According to r2SCAN meta-GGA, Zn₄Pd₅Sr₂ in No. 69 has a closest Pd–Zn contact distance of 2.50 Å and a closest Sr–Zn contact distance of 3.28 Å.

At the r2SCAN meta-GGA level, AlFe₂Hf₂ in No. 65 shows a N(EF) with SOC of 0.58 per eV per atom and an atomization energy per atom with SOC of 5.13 eV per atom.

According to r2SCAN+U+rVV10, CsRbNiCl4 in P21/m has a calculated smallest direct band-gap energy Eg,dir of 2.93 eV.

At the r2SCAN shifted to the HSE06 gap level, Li6Po2Se in I4/mmm shows a RI at 589 nm (polarization ⊥ c) of 2.38 and a refractive index at 589 nm for light polarized along c of 2.41.

According to r2SCAN+rVV10, Bi₄AgRh₃Sr₂ in No. 115 has a Rh 4d PDOS per atom integrated over occupied states of 8.6, a Rh 4d-band center vs. EF (occupied states) of -2.05 eV, an Ag 4d PDOS per atom integrated over occupied states of 9.8, an Ag 4d-band center vs. EF (occupied states) of -5.35 eV, a Bi 6s PDOS per atom integrated over occupied states of 1.7 and a Bi 6s-band center vs. EF (occupied states) of -11.38 eV.

According to r2SCAN meta-GGA, Ac2CuAlO6 in P4/mmm has a magnitude of CQ(Al) of 0.933 MHz, a highest ν_NQR(Al) of 0.280 MHz, an electric field gradient (EFG) Vzz at actinium nuclei of 0.073 ×10²¹ V/m² and a ηQ(Ac) of 0.00.

At the r2SCAN meta-GGA level, LaGaAl in Pnma shows a CIELAB lightness L* of 79, a colour parameter a* of 1, a b* coordinate in CIELAB colour space of -3 and a colour coordinate C* (CIELAB) of 3.

According to r2SCAN+rVV10, HfSc₂Te₄ in No. 12 has an absorption cross section per particle volume (C_abs/V) for a small sphere immersed in water, 400 to 700 nm of 11 μm²/μm³ and an absorption cross section per particle volume (C_abs/V) for a small sphere immersed in water, 700 to 1350 nm of 8.5 μm²/μm³.

According to r2SCAN+rVV10, C₆H₈MnN₂O₄S in No. 63 has a Curie-Weiss temperature θCW of -30 K.

At the r2SCAN meta-GGA level, InZnAg in No. 156 shows a free-carrier plasma energy without interband screening of 9.17 eV, a lowest principal unscreened plasma frequency of 7.95 eV, a lowest plasmon energy of 10.47 eV, a localized surface plasmon resonance quality factor −ε1/ε2 at 633 nm of 1.3, a solar absorptance of an opaque sample of 14 % and a T_vis of a 10 nm film of 19 %.

At the r2SCAN+rVV10 level, C₂H₆N₈O₃Pb in No. 14 shows an electron DOS mass mde of 5.9 m_e, a Nc at 300 K of 3.6e+20 cm^-3, an energy difference between the first and second conduction bands of 0.00 eV, a hole effective mass mp* of 8.5 m_e, a mh* (DOS) of 11 m_e and a Nv at 300 K of 8.8e+20 cm^-3.

According to HSE06 hybrid DFT, NbRuSr₄O₈ in No. 65 has a calculated E_gap of 1.51 eV.

According to r2SCAN meta-GGA, Pd₆ZrMg₅ in No. 71 has an imaginary part of the interband dielectric function at 3 eV of 8.4 and an imaginary part of the interband dielectric function at 5 eV of 5.1.

According to r2SCAN meta-GGA, CrPd9Bi2 in P4/mmm has a N(EF) with SOC of 0.55 per eV per atom.

At the r2SCAN meta-GGA level, CaNi5P3 in Cmcm shows an electric field gradient (EFG) Vzz at calcium nuclei of 0.21 ×10²¹ V/m², a ηQ(Ca) of 0.16, a magnitude of CQ(Ca) of 0.204 MHz and a highest ν_NQR(Ca) of 0.044 MHz.

At the r2SCAN meta-GGA level, Nb2MoPd in P4/mmm shows a mean imaginary part of the interband dielectric function from 800 to 2500 nm of 41.